Ba2SrY3Ag3Sn3 (Imm2) (+2% biaxial strain in the (100) plane) was studied in r2SCAN meta-GGA, where its longest Sr–neighbour distance in the first coordination sphere equals 3.344 Å and its lattice strain perpendicular to the (100) planes equals -1.846 %.
Within r2SCAN meta-GGA, Ca2 Cd1 Mg1 P4 Sr2 (Cm) (uniaxial strain ε = +2% along [100]) is found to have a longest Sr–neighbour distance in the first coordination sphere of 3.254 Å and an avg. transverse strain εT of -0.704 %.
Within r2SCAN meta-GGA, Bi5 In1 Sr2 (Cmmm) is found to have a longest Sr–neighbour distance in the first coordination sphere of 3.681 Å.
Ge1 O4 Si3 Sr12 (Pm) (uniaxial strain ε = -3% along [001]) was studied in r2SCAN meta-GGA, where its longest Sr–neighbour distance in the first coordination sphere equals 2.575 Å and its avg. transverse strain εT equals 0.625 %.
Within HSE06 hybrid DFT, Ba1 O3 Sr3 (Imm2) (+0.5% equibiaxial strain in (001)) is found to have a longest Sr–neighbour distance in the first coordination sphere of 2.471 Å.
Ca1 Nb2 O6 Sr1 (Pmn21) (uniaxial strain ε = +0.75% along [010]) was studied in r2SCAN meta-GGA, where its longest Sr–neighbour distance in the first coordination sphere equals 2.778 Å and its avg. transverse strain εT equals -0.247 %.
P3 Sr1 (C2/m) (at 2 GPa) was studied in r2SCAN meta-GGA, where its longest Sr–neighbour distance in the first coordination sphere equals 3.450 Å and its relative change in volume ΔV/V0 equals -3.572 %.
Sr2Bi2O2Se3 (C2/m) (at 2 GPa) was studied in HSE06 hybrid DFT, where its longest Sr–neighbour distance in the first coordination sphere equals 2.475 Å and its relative change in volume ΔV/V0 equals -4.309 %.
Sr2GeO2Te2 (C2/m) (at 3 GPa) was studied in HSE06 hybrid DFT, where its longest Sr–neighbour distance in the first coordination sphere equals 2.544 Å and its relative change in volume ΔV/V0 equals -5.594 %.
Within HSE06 hybrid DFT, ordered Ba0.25Sr0.75O2 (Fmmm) (uniaxial strain ε = -1% along [001]) is found to have a longest Sr–neighbour distance in the first coordination sphere of 2.619 Å and an avg. transverse strain εT of 0.232 %.
Sr4CrFeO6 (C2/m) (-0.8% uniaxial strain along [001]) was studied in r2SCAN meta-GGA, where its longest Sr–neighbour distance in the first coordination sphere equals 2.643 Å and its avg. transverse strain εT equals 0.248 %.
Within HSE06 hybrid DFT, BaSrAl4S8 (C222) (+2% biaxial strain in the (100) plane) is found to have a longest Sr–neighbour distance in the first coordination sphere of 3.265 Å and a lattice strain perpendicular to the (100) planes of -0.608 %.
orthorhombic perovskite SrZrO3 (Pnma) (+1% equibiaxial strain in (100)) was studied in HSE06 hybrid DFT, where its longest Sr–neighbour distance in the first coordination sphere equals 2.912 Å and its lattice strain perpendicular to the (100) planes equals -0.733 %.
Within r2SCAN meta-GGA, Au2 Se4 Sn1 Sr1 (I222) (at 8 GPa) is found to have a longest Sr–neighbour distance in the first coordination sphere of 3.075 Å and a relative change in volume ΔV/V0 of -17.07 %.
Sr2YTaO6 (P21/c) (at 4 GPa) was studied in r2SCAN meta-GGA, where its longest Sr–neighbour distance in the first coordination sphere equals 2.897 Å and its relative change in volume ΔV/V0 equals -2.483 %.
Au1 Ca1 In4 Ir1 Sr1 (P1) was studied in r2SCAN meta-GGA, where its longest Sr–neighbour distance in the first coordination sphere equals 3.640 Å.
Sr2HfPtO6 (C2/m) (at 10 GPa) was studied in HSE06 hybrid DFT, where its longest Sr–neighbour distance in the first coordination sphere equals 3.151 Å and its relative change in volume ΔV/V0 equals -4.723 %.
Within HSE06 hybrid DFT, Ag2 S4 Sn1 Sr1 (I222) (uniaxial strain ε = -0.8% along [010]) is found to have a longest Sr–neighbour distance in the first coordination sphere of 3.329 Å.
Ni2 Si3 Sn1 Sr2 (Cm) (uniaxial strain ε = -1.5% along [100]) was studied in r2SCAN meta-GGA, where its longest Sr–neighbour distance in the first coordination sphere equals 3.661 Å and its avg. transverse strain εT equals 0.344 %.
Within DFT (PBEsol), As2 Fe1 Pd1 Sr1 (F222) (uniaxial strain ε = +2.4% along [001]) is found to have a longest Sr–neighbour distance in the first coordination sphere of 3.526 Å and an avg. transverse strain εT of -0.731 %.
SrSc2S3O (Cmc21) (+1.5% biaxial strain in the (001) plane) was studied in HSE06 hybrid DFT, where its longest Sr–neighbour distance in the first coordination sphere equals 3.239 Å and its lattice strain perpendicular to the (001) planes equals -0.878 %.
Within r2SCAN meta-GGA, Cu4 O6 Pb1 Sr1 (C2/m) (uniaxial strain ε = -4.5% along [100]) is found to have a longest Sr–neighbour distance in the first coordination sphere of 2.671 Å and an avg. transverse strain εT of 1.672 %.
Within r2SCAN meta-GGA, C1 Sr3 (Cmme) is found to have a longest Sr–neighbour distance in the first coordination sphere of 4.538 Å.
Pb5 Sr1 Te6 (C2/m) (+1.5% equibiaxial strain in (001)) was studied in HSE06 hybrid DFT, where its longest Sr–neighbour distance in the first coordination sphere equals 3.333 Å and its lattice strain perpendicular to the (001) planes equals -1.586 %.
N1 O3 Sr2 Ta1 (Immm) (at 4 GPa) was studied in HSE06 hybrid DFT, where its longest Sr–neighbour distance in the first coordination sphere equals 2.833 Å and its relative change in volume ΔV/V0 equals -2.501 %.
Within r2SCAN meta-GGA, Ga2 Pd5 Sr1 (Immm) is found to have a longest Sr–neighbour distance in the first coordination sphere of 3.987 Å.
Bi1 O6 Sr2 Zr1 (P21/c) (uniaxial strain ε = +1.5% along [010]) was studied in r2SCAN meta-GGA, where its longest Sr–neighbour distance in the first coordination sphere equals 2.975 Å and its avg. transverse strain εT equals -0.443 %.